Calculated properties

At the r2SCAN level, the monoclinic MgNa2O4Si (100) surface (No. 7) shows a surface energy of 1.02 J m-2.
At the HSE06+D3 level, monoclinic GaLaSe2 (No. 6) shows a theoretical band-gap energy of 0.86 eV.
At the r²SCAN+U level, monoclinic MoO2Sc (No. 15) shows a formation enthalpy of -2.59 eV atom⁻¹.
According to r2SCAN, orthorhombic CdMg3Se4 (No. 31) has a theoretical band-gap energy of 2.73 eV.
According to r2SCAN, orthorhombic Pt31S32W (No. 44) has a ρ of 10.04 g cm⁻³, an energy relative to competing phases of 53 meV/atom, a cohesive energy of 4.86 eV atom⁻¹ and a DOS at the Fermi level of 0.00 per eV per atom.
At the r2SCAN level, monoclinic STe5Y6 (No. 12) shows a ρ of 5.92 g cm⁻³, an energy relative to competing phases of 18 meV/atom, a cohesive energy of 4.92 eV atom⁻¹ and a DOS at the Fermi level of 0.15 per eV per atom.
According to r²SCAN+rVV10, CsKSnBi (Pbcm) has an atomic volume of 40.7 A^3/atom.
According to r2SCAN, an O interstitial defect (O_i) in rhombohedral Ni3Si4 (No. 166) (remark: with the framework broken) has an E_b of one added O atom of 1.52 eV.